We ran rev-vdW-DF2 on the reaction SiF4* → SiF3* + F* on Si-terminated TaSi2(10-12) and found that its silicon-fluorine distance in the activated complex (bond being broken) is 1.73 angstrom, its modulus of the imaginary harmonic frequency of the transition structure on a rigid slab is 69 1/cm, its net QTAIM charge on the adsorbate in the transition state is -0.44 e and its zero-point energy correction to the forward activation energy is -0.04 eV.